Computed values

At the DD-PBE0 on HSE06 geometries level, the Va_{Si}–Ti_{Si} complex in 4H-SiC [P6_3mc] (4H polytype, charge -2, spin 1, on the hexagonal site of Si and the quasi-cubic site of Si, about Cs symmetry, nucleus: Si with 4 C at 1.84 to 1.91 Å, 3.65 Å from the atom with the most spin) shows a spin-up minus spin-down electron count in the atom's Voronoi cell of 0.003 electrons. At the PBEsol on HSE06 geometries level, the P_{Si}–Ge_{Si} complex in quartz (SiO2) [P3_221] (charge 0, spin 1/2, about C1 symmetry, nucleus: P with 4 O at 1.49 to 1.55 Å, part of the defect, 3.17 Å from the atom with the most spin) (remark: this charge is never the stable one) shows a spin-up minus spin-down electron count in the atom's Voronoi cell of 0.012 electrons. According to r2SCAN on HSE06 geometries, Pd_{Si} in Si-I (charge +1, spin 1/2, about C3v symmetry, nucleus: Si with 4 Si at 2.35 to 2.36 Å, 3.76 Å from the atom with the most spin, mean of 3 alike) has a spin-up minus spin-down electron count in the atom's Voronoi cell of 0.032 electrons. According to HSE06 hybrid DFT, C on O's site next to N on O's site in monoclinic HfO2 [P21/c] (charge 0, spin 1/2, on the O site with 4 Hf at a mean 2.20 Å and the O site with 3 Hf at a mean 2.08 Å, about C1 symmetry, nucleus: Hf with 5 O at 2.02 to 2.40 Å, 1 N at 2.09 Å and 1 C at 2.17 Å, 2.17 Å from the atom with the most spin) (remark: this charge is never the stable one) has a spin-up minus spin-down electron count in the atom's Voronoi cell of 0.006 electrons and a d-projected spin magnetization within the atom's PAW sphere of 0.002 electrons. At the DD-PBE0 on HSE06 geometries level, As_{Ga} in zinc-blende GaAs [F-43m] (charge +1, spin 1/2, about Td symmetry, nucleus: Ga with 4 As at 2.45 to 2.46 Å, 4.7 Å from the atom with the most spin, mean of 6 alike) shows a spin-up minus spin-down electron count in the atom's Voronoi cell of 0.000 electrons. At the r2SCAN on HSE06 geometries level, the C_{N}–C_{N} complex in β-Si3N4 [P6_3/m] (charge -1, spin 1/2, on the N site with 3 Si at a mean 1.73 Å and the N site with 3 Si at a mean 1.73 Å, about C3h symmetry, nucleus: Si with 4 N at 1.73 Å, 3.88 Å from the atom with the most spin, mean of 3 alike) (remark: this charge is never the stable one) shows a spin-up minus spin-down electron count in the atom's Voronoi cell of 0.000 electrons.